Computed values

The (01-1) surface of Hf7SiO16 (P1) was studied in r²SCAN, where its surface energy σ equals 1.3 J m⁻². Within r²SCAN, the (0001) surface of T2-MgAl2C2 is found to have a surface energy σ of 1.4 J m⁻². Within r2SCAN+U, the (100) surface of spinel ZnFe2O4 (Fd-3m) is found to have a surface energy σ of 1.3 J m⁻². Within r2SCAN+rVV10, the (10-11) surface of PbSc3N2 (P6_3/mmc) is found to have a surface energy σ of 1.6 J m⁻². The (001) surface of K3Ca2SbO6 (C2/m) was studied in r²SCAN, where its surface energy σ equals 0.8 J m⁻². The (11-23) surface of C6H12PN3 (R3m) was studied in r²SCAN, where its surface energy σ equals 0.1 J m⁻². The (010) surface of Cu2SnSe2S (Cmc2_1) was studied in r²SCAN, where its surface energy σ equals 0.3 J m⁻². Within r2SCAN+rVV10, the (01-1) surface of C7H2N2S2F3 (P-1) is found to have a surface energy σ of 0.1 J m⁻². The (001) surface of AlV2O4 (Fd-3m) was studied in r²SCAN, where its surface energy σ equals 2.0 J m⁻². The (101) surface of SrCaTi2O6 (Cmcm) was studied in r²SCAN, where its surface energy σ equals 1.1 J m⁻². The (110) surface of Mg2VO4 (I4_1/amd) was studied in r²SCAN, where its surface energy σ equals 1.0 J m⁻². Within r2SCAN+rVV10, the (011) surface of Rb5TlSe4 (Pmmn) is found to have a surface energy σ of 0.2 J m⁻². Within r2SCAN+rVV10, the (0001) surface of SnS2 (R-3m) is found to have a surface energy σ of 0.1 J m⁻². The (112) surface of γ-B was studied in r²SCAN, where its surface energy σ equals 2.4 J m⁻². The (10-12) surface of TlSc4S3 (P6_3/mmc) was studied in r²SCAN, where its surface energy σ equals 1.0 J m⁻². The (102) surface of Sr-åkermanite (Sr2MgSi2O7) (P-42_1m) was studied in r²SCAN (remark: perhaps lowered by a distortion), where its surface energy σ equals 1.1 J m⁻².